Calculated properties

DFT-PBEsol predicts that layered hexagonal ZnO doped with 4.17 cat% Cd, held flat (stress-free, one quasi-random Zn46Cd2O48 cell) (remark: the same calculation in HSE06 missed its lab check) has a calculated band gap (counting any defect levels) of 0.86 eV. r²SCAN with half a core hole gives an O atom (of a hydroxyl; neighbours Zn at 1.98 Å (which has 4 O), In at 2.28 Å (5 O); H at 0.987 Å; 0.99 Å from the defect) at interstitial H (charge +1; as a hydroxyl; nearest metals Zn at 2.3 Å, In at 2.7 Å, Zn at 2.7 Å, Zn at 2.8 Å and In at 2.8 Å) in a-In-Zn-O (cation ratio In:Zn = 1:3) (1 eV broadening, energy scale calibrated to ZnO's measured peak) (remark: such values missed their lab check; a learned potential made the glass) an onset of the O K-edge absorption (where the cross-section reaches 0.25 Mb) of 532.76 eV, a centroid of the O K-edge absorption (over 528 to 548 eV) of 539.76 eV, a peak energy of the O K-edge absorption (1st of 2 peaks) of 534.3 eV and a peak energy of the O K-edge absorption (2nd of 2 peaks) of 539.6 eV. DFT (r2SCAN) predicts that an O atom (bonded to 1 Ga and 3 Zn; 3.35 Å from the defect) at an O vacancy holding two H (charge 0; as two H on metals; the missing O was bonded to 2 In and 1 Ga; nearest metals Ga at 1.8 Å, In at 2.1 Å, In at 2.4 Å, Ga at 3.4 Å and Zn at 3.5 Å) in a-In–Ga–Zn–O with cation ratio In:Ga:Zn = 3:1:2 (remark: such values missed their lab check; a learned potential made the glass) has a quadrupole coupling C_Q of ¹⁷O of 0.67 MHz and a field-gradient asymmetry η of 0.72. HSE06 ΔSCF on r²SCAN+rVV10 geometries predicts that a surface O atom (bonded to 3 La, and to Si of the adsorbate; 0.1 Å below the adsorbate-free surface's top heavy atom) beside the adsorbed product of the step O-H* + SiMe3(NMe2) → O-SiMe3* + HNMe2 on hydroxylated hexagonal La2O3(0001), with 10.0 OH per nm² (coverage 0.83 per nm²) (remark: its lab check passed, but had no case like this; one of several forms of this termination; the surface is metastable, as it has a lower form; the substrate's O line converged slowly; the product may have lower forms; a little less sure, as it converged slowly) has a core-level O 1s binding-energy shift (relative to the substrate's own line) of 1.83 eV. transition-state theory on HSE06-D3(BJ)//r²SCAN+rVV10 gives the reaction C-H* + RuO4 → C-(RuO4·H)* on Si-CH3-terminated amorphous SiO2 (4.1 groups per nm²) (1.45 nm² cell, gas at 10 Pa) (remark: r2SCAN+rVV10 missed its lab check on sticking probabilities; a lower, reacted state exists; may include the release of crowding strain; one patch of a glass that a learned potential made; the slab may have a lower form) a Arrhenius activation energy of the reaction from the adsorbed state (250 °C) of 1.20 eV, a log10 of the rate constant of the reaction from the adsorbed state in s⁻¹ (250 °C) of 0.0, a log10 of the reverse rate constant in s⁻¹ (250 °C) of -10.6 and a log10 of the forward rate per site in s⁻¹, ignoring the reverse reaction (250 °C) of -5.8. LC-ωPBE-D3(BJ)/SMD//B3LYP-D4 predicts that the aqueous cleavage of the Zn-O bond of Zn(OH)(H2O)2-OSn(OH)3 (a cluster model of an oxide of In, Ga, Zn or Sn, such as IGZO or ITO) by oxalic acid (3 further explicit waters, etchant at 1 mol/L, a path on which the metal first binds the new group) (remark: this method missed its lab check; the vibrations don't confirm a saddle; includes the metal's uptake of water; the metal may hold too few waters; forms with a further bridge, which can be much lower, were left out) has a Gibbs energy of the second transition state relative to the separated reactants (Zn-O forms, 25 °C) of -98.1 kJ/mol. DFT (r2SCAN) predicts that Fe substituting for Si at the Lomer dislocation in elemental silicon in Fd-3m (Burgers vector 1/2⟨110⟩, line along ⟨110⟩, glide plane (001), core structure: 5/7 ring, one defect per 15.4 Å of line) (remark: the crystal between the cell's cores is strongly sheared) has a distance from Fe to its nearest atom (in the bulk, charge -1) of 2.37 Å, a Löwdin charge of Fe (in the bulk, charge -1) of 0.96 e and a Hirshfeld moment of Fe (in the bulk, charge -1) of 3.45 μB. harmonic transition-state theory on RPBE//rev-vdW-DF2 gives CH3CH2CH2N(CH3)CH3(ads) → CH3CHCH2N(CH3)CH3(ads) + H(ads) on NiSi(111) with mixed Ni/Si termination a log10 of the forward rate constant in s⁻¹ (200 °C) of -2.2, a log10 of the forward rate constant in s⁻¹ (300 °C) of 0.3, a log10 of the forward rate constant in s⁻¹ (400 °C) of 2.1, a log10 of the backward rate constant in s⁻¹ (300 °C, per site at unit coverages) of -3.0 and a log10 of the reaction probability per collision from the gas (300 °C) of -16.9. r²SCAN+SOC + Boltzmann transport with a constant relaxation time gives rock-salt ZrC in Fm-3m (r2SCAN structure) (remark: the same calculation in r2SCAN missed its lab check on Hall coefficients for a constant mean free path; the mean Hall coefficient's sign depends on the scattering that is assumed) an ordinary weak-field Hall coefficient at 295 K (negative if electron-like) of -1.15 ×10⁻¹⁰ m³/C. HISS predicts that Nb incorporated on the Ga sublattice in gallium mononitride (net spin 0 μB at charge +2 and 1 μB at charge +1) (remark: such values missed their lab check) has a vertical emission energy if radiative (electron capture at charge +2) of 0.77 eV, a vertical photoionization energy (electron release from charge +1) of 2.25 eV, a vertical emission energy if radiative (hole capture at charge +1) of 1.80 eV and a vertical photoionization energy (hole release from charge +2) of 3.29 eV. HSE06 on r²SCAN geometries gives an O atom (of a hydroxyl; neighbours Zn at 1.93 Å (which has 4 O), In at 2.13 Å (6 O), In at 2.29 Å (5 O); H at 1.044 Å; 1.04 Å from the defect) at interstitial H (charge -1; as a hydroxyl; nearest metals Zn at 2.3 Å, Ga at 2.4 Å, Ga at 2.4 Å, In at 2.8 Å and In at 2.9 Å) in a-In–Ga–Zn–O with cation ratio In:Ga:Zn = 2:2:1 (remark: such values missed their lab check; a learned potential made the glass; it may ionize in a larger cell; metals trap two of the electrons, and in HSE06 such forms are almost never as stable as charge +1) a quadrupole coupling C_Q of ¹⁷O of -1.85 MHz and a field-gradient asymmetry η of 0.80. r²SCAN+rVV10//rev-vdW-DF2 predicts that the reaction Ru(acac)3* → Ru(CH3C(O)CHC(CH2)O)(acac)2* + H* on Ru(0001) precovered with 13.2 Al per nm² (1.59 nm² cell, acac: acetylacetonate) (remark: the same calculation in rev-vdW-DF2 missed its lab check on clean surfaces' barriers; the surface itself rearranges; the search may have missed a lower arrangement of the layer) has an energy of the transition state relative to the gas-phase reactant of -2.27 eV and an energy of the transition state less that on the clean surface, both relative to the gas of 1.48 eV. r²SCAN+rVV10 predicts that m-phase (P21/c) ZrO2 containing 6.25 at.% Sr on a cation basis and compensating V_O on 3.12% of the O sites, with Sr successively filling adjacent cation planes parallel to (001) of the polar phase (stress-free, Zr30Sr2O62 cell) (remark: not checked against measurements) has a mean optical permittivity of 4.75. hybrid DFT (HSE06) predicts that the complex formed by N incorporated on the C sublattice and an interstitial F atom in 4H-carborundum (4H polytype, charge +1, spin 1/2, on the quasi-cubic site of C, about Cs symmetry, nucleus: C with 4 Si at 1.88 to 1.92 Å, 3.12 Å from the atom with the most spin, mean of 2 alike) (remark: this charge is never the stable one) has a principal ¹³C hyperfine value (smallest in size) of 1.75 MHz, a principal ¹³C hyperfine value (middle in size) of 2.00 MHz, a principal ¹³C hyperfine value (largest in size) of 6.41 MHz and a core-polarization part of the isotropic ¹³C hyperfine coupling of -1.22 MHz. r²SCAN with semicore states predicts that an O atom (bonded to 1 In and 2 Zn at 1.88 to 2.06 Å) in amorphous In-Ga-Zn oxide (In:Ga:Zn = 1:1:2) (defect-free, quenched sample 3) (remark: such values missed their lab check; a learned potential made the glass) has a quadrupole coupling C_Q of ¹⁷O of 3.95 MHz. hybrid DFT (HSE06) predicts that o-ZrO2 (Pca21) with 6.25 cation % Y filled layer by layer into adjacent cation planes stacked along [001] and compensating vacancies at 1.56% of the O positions (stress-free, Zr30Y2O63 cell, single domain, axis 1 the long one and 3 along the polarization as counted from fluorite) (remark: not checked against measurements) has a piezoelectric constant d33 of 0.3 pm/V, a piezoelectric constant d31 of -1.5 pm/V, a piezoelectric constant d32 of -3.6 pm/V, a piezoelectric constant d15 of -2.1 pm/V, a piezoelectric constant d24 of 12.0 pm/V and a piezoelectric constant d33,f of a clamped film (along c) of -1.21 pm/V. HSE06 on r²SCAN geometries gives an In atom (bonded to 5 O; to 6 O without the defect; 3.67 Å from the defect) at an O vacancy holding two H (charge 0; as two H on metals; the missing O was bonded to 1 In, 1 Ga and 2 Zn; nearest metals Ga at 1.8 Å, Zn at 1.8 Å, Zn at 2.5 Å, In at 2.9 Å and Zn at 3.5 Å) in a-In–Ga–Zn–O with cation ratio In:Ga:Zn = 1:3:6 (remark: such values missed their lab check, which had only other elements; a learned potential made the glass; includes a lasting rearrangement of the glass) a quadrupole coupling C_Q of ¹¹⁵In of 267 MHz. optB88-vdW//rev-vdW-DF2 gives loss of one I atom from adsorbed SiBrI to the surface, forming SiBr* and I*, on Si-terminated TiSi2 (C54) (111) (remark: the same calculation in rev-vdW-DF2 missed its lab check; no saddle, as the path falls straight to the products) an energy of the proposed path's top above the adsorbed reactant of 0.41 eV. r²SCAN ΔSCF on r²SCAN+rVV10 geometries gives an Al atom (bonded to 3 Cl, and to 2 N and Al of the surface) of intact adsorbed AlCl3 on pristine AlN(10-10) (coverage 1.08 per nm²) (remark: not checked against measurements; at best metastable, as a reacted form is lower) a core-level Al 2p3/2 binding-energy shift (relative to Al bonded to 3 Cl in gaseous AlCl3) of -2.37 eV, an initial-state part of the Al 2p3/2 shift (relative to Al bonded to 3 Cl in gaseous AlCl3) of -0.66 eV and a final-state (screening) part of the Al 2p3/2 shift (relative to Al bonded to 3 Cl in gaseous AlCl3) of -1.71 eV. r²SCAN-D4//ωB97X-D3(BJ) gives gas-phase ZnCl2(AsH3) fragmentation yielding ZnCl2 and AsH3 (remark: not checked against measurements) a bond dissociation energy at 0 K of 0.33 eV. PBEsol ΔSCF on r²SCAN+rVV10 geometries predicts that a C atom (bonded to 3 H and In; one of 3 alike) of intact adsorbed InMe3 on a-Al2O3 functionalized with OH at 7.2 groups/nm² (coverage 0.90 per nm²) (remark: its lab check passed, but had no case like this; one small patch, and a learned potential made the glass; the surface is metastable, as it has a lower form; at best metastable, as a reacted form is lower; a bond of the surface opens) has a core-level C 1s binding energy (from the vacuum level of the adsorbate-free surface, calibrated to one measured line) of 287.97 eV. r²SCAN-D4//ωB97X-D3(BJ) predicts that the gas-phase dissociative electron attachment e⁻ + Cu(OH)2 → Cu(OH) + OH⁻ (remark: not checked against measurements; the double hybrid and the other functionals disagree) has a thermochemical threshold energy at 0 K of 1.83 eV. PBE0-D3(BJ)//ωB97X-D3(BJ) gives the gas-phase dissociation BMe(PH3) → B(PH3) + CH3 (remark: not checked against measurements; a ground state's spin is unsure) a bond dissociation energy at 0 K of 3.89 eV. DFT (r2SCAN) predicts that P incorporated on the Zn sublattice in IGZO in R3m (ordered model, charge +3) has a distance from P to O (the 3 nearest O) of 1.55 Å, a stretching force constant between P and O (the 3 nearest O) of 27.5 eV/Å², a distance from P to O (the 4th nearest O) of 1.58 Å, a stretching force constant between P and O (the 4th nearest O) of 21.9 eV/Å², a distance from P to O (the 5th nearest O) of 2.81 Å and a stretching force constant between P and O (the 5th nearest O) of -1.4 eV/Å².